DFT results

formula, symmetry, case, method, remark, result
bare (001) face of TiSi₂ in the C54 structure (Strukturbericht notation), -, "butylphosphonic acid adsorbed, 1.57 nm² surface unit cell, gas-phase pressure of 10 Pa", transition-state theory on optB88-vdW//r2SCAN+rVV10, not checked against measurements; the slab has a lower form, "log10 θeq of the intact molecule at 250 °C, neglecting reactions 0.0"
the gas-phase abstraction Ru(C2H5)Cp(CO)2 + CH3 → Ru(C2H4)Cp(CO)2 + CH4, -, -, ωB97M-V//ωB97X-D3(BJ), -, "κ_Eckart (highest TS, 100 °C) 7.8; κ_Eckart (highest TS, 200 °C) 3.3; κ_Eckart (highest TS, 300 °C) 2.2; κ_Eckart (highest TS, 400 °C) 1.8"
gas-phase reaction Y(dmamp)3 → Y(dmamp)2 + dmamp, -, dmamp: 1-dimethylamino-2-methyl-2-propoxo, a collision-limit estimate on ωB97M-V//PBE0-D3(BJ), not checked against measurements; the functionals disagree widely, upper bound on log10(k∞/s⁻¹) at 200 °C -39.2; upper bound on log10(k∞/s⁻¹) at 300 °C -28.5; upper bound on log10(k∞/s⁻¹) at 400 °C -21.0
melt-quenched amorphous InGaZnO₄ (quench rate 270 K/ps), -, "Zn atom (bonded to 4 O; 3.54 Å from the defect) at an O vacancy holding two H (charge 0; as two H on metals; the missing O was bonded to 1 In, 1 Ga and 2 Zn; nearest metals Ga at 1.8 Å, Zn at 2.0 Å, In at 2.2 Å, Zn at 2.3 Å and In at 3.6 Å)", HSE06 on r2SCAN geometries, such values missed their lab check; a learned potential made the glass, C_Q(⁶⁷Zn) 24.9 MHz
monolayer SnSe in the SnS structure, -, "polar initial guess, then relaxed", DFT (PBEsol), not checked against measurements; it has no polar well, valence band maximum with respect to the top-surface vacuum level -4.160 eV; CBM vs. vacuum (top surface) -3.517 eV
reaction Ni(tmeda)Cl2(g) + [Al(N(CH3)2)3]2(g) → Ni(s) + 2 Al(N(CH3)2)2Cl(g) + tmeda(g) + 2 CH3NCH2(g) + H2(g), -, tmeda: tetramethylethylenediamine, r2SCAN+rVV10//rev-vdW-DF2, "this method missed its lab check, putting depositions too far uphill", "E_elec(products) − E_elec(reactants) 4.34 eV; Gibbs reaction energy at 200 °C, all gases at 1 bar each 0.40 eV; Gibbs reaction energy at 300 °C, all gases at 1 bar each -0.32 eV; Gibbs reaction energy at 400 °C, all gases at 1 bar each -1.03 eV"
production of PF₃⁻ plus Mo(CO)₃ by dissociative attachment of a free electron to vapor-phase Mo(CO)₃(PF₃), -, -, B2GP-PLYP-D3(BJ)//ωB97X-D3(BJ), not checked against measurements, 0 K thermochemical limit for the reaction 1.90 eV
(111) surface of TiN with a full oxygen overlayer where the next nitrogen layer would lie and hydrogen on every third oxygen atom, -, "C atom (in C6H20N3Sn, which has no bond to the surface; bonded to 3 H and N; one of 6 alike) of reacted Sn(NMe2)4 (split into C6H20N3Sn (with H2 from the slab, with no bond to the surface) and C2H7N (with H from the slab, with no bond to the surface)), at a coverage of 1.08/nm²", r2SCAN ΔSCF on r2SCAN+rVV10 geometries, not checked against measurements; an idealized termination; other products may be lower; the hole is probably overscreened in this small cell, "C 1s BE shift vs. C bonded to 3 H and N in Sn(NMe2)4(g) (WF of adsorbate-free surface added) -0.93 eV; final-state (screening) part of the C 1s shift (relative to C bonded to 3 H and N in gaseous Sn(NMe2)4, after adding the adsorbate-free surface's work function) -1.14 eV"
scandium trialuminide (Al₃Sc), "Pm3̄m, no. 221", point defect Nᵢ, DFT (PBEsol), not checked against measurements, "formation energy relative to the most stable N site in the extreme Al-rich limit, where a native defect has zero formation energy 0.15 eV; formation energy relative to the most stable N site in the extreme Sc-rich limit, where a native defect has zero formation energy 0.00 eV; E_f − E_f,min for N sites at mid-range chemical potentials 0.00 eV"
wurtzite aluminium nitride, "P6₃mc, no. 186", "B_Al–O_N, charge state +1", r2SCAN meta-GGA, -, "Bader effective charge of an individual Al atom at a distance of 3.8 Å from the defect center 2.40 e; Bader effective charge of an individual Al atom at a distance of 3.9 Å from the defect center 2.40 e; N Bader charge (mean of 2 atoms, 4.1 Å from defect centre) -2.39 e"
bare W(110), -, "ordered monolayer of the phosphonic acid C6H7O3P (R-PO(OH)2 → RPO3H* + ½ H2, R = phenyl), 4.72 molecules per nm², 2 per cell", optB88-vdW on rev-vdW-DF2 geometries, not checked against measurements; noisy by about 0.05 eV, bare-substrate work function 5.05 eV
ZrIr, "Cmcm, no. 63", "J ∥ [101̄] on (101), single crystal, Fuchs-Sondheimer-type diffuse surfaces with p = 0", r2SCAN + a Boltzmann size-effect model, not checked against measurements; its bulk resistivity comes from a calculation that missed its lab check, thin-film resistivity at 295 K and 5 nm thickness 31.9 μΩ-cm; thin-film resistivity at 295 K and 10 nm thickness 22.6 μΩ-cm; thin-film resistivity at 295 K and 20 nm thickness 17.3 μΩ-cm
dissociation of adsorbed C₂H₂ into 2 adsorbed CH on Rh(111) with 3.0 preadsorbed CHC per nm², -, 1.01 nm² of surface per periodic cell, optB88-vdW//rev-vdW-DF2, not checked against measurements, reaction energy at infinite separation of the adsorbed species -0.45 eV
ordered Hf₀.₅Zr₀.₅O₂, "Pc, no. 7", "point defect Vac_Zr, N↑ − N↓ equivalent to 0 μB at q = -2 and 1 μB at q = -3, higher-lying local minimum at q = -2", HISS, one charge is never the lowest (negative U), generalised configuration coordinate offset ΔQ between the -2 and -3 charge states 6.81 amu^½ Å; maximum ionic displacement between the -2 and -3 charge states 0.99 angstrom
germanium (100) surface in the 2×1 reconstruction with one hydrogen atom at each end of every dimer, -, "etch step (*Ge)2GeF2 + HF(g) → (*Ge)GeF3 + *GeH (HF breaking the Ge-Ge back bond; once the site has reacted with 1 HF), computational cell spanning 1.28 nm² in the surface plane", HSE06-D3(BJ)//r2SCAN+rVV10, r2SCAN+rVV10 missed its lab check on barriers, activation energy Ea with respect to the adsorbed reactant state 2.03 eV; TS energy relative to isolated reactants 1.62 eV; activation energy of the reverse reaction 1.57 eV
non-crystalline In₂O₃, -, "O atom (neighbours In at 2.16 Å (which has 5 O), In at 2.20 Å (5 O), In at 2.22 Å (5 O), In at 2.28 Å (6 O); 2.6 Å from the defect) at an O vacancy (charge +2; the missing O was bonded to 3 In; nearest metals In at 2.2 Å, In at 2.6 Å, In at 2.7 Å, In at 3.4 Å and In at 3.7 Å), 1 eV broadening applied, energy calibrant: measured ZnO peak", r2SCAN with half a core hole, such values missed their lab check; a learned potential made the glass; includes a lasting rearrangement of the glass, onset energy of the oxygen K-edge NEXAFS spectrum at the 0.25 Mb level 531.03 eV; center of gravity of the O K-edge absorption from 528 to 548 eV 538.39 eV; O K-edge XANES peak energy (peak 1 of 3) 533.3 eV; hν at the 2nd of 3 O K-edge absorption maxima 538.3 eV; energy of the 3rd of 3 peaks in the O K-edge XAS spectrum 541.2 eV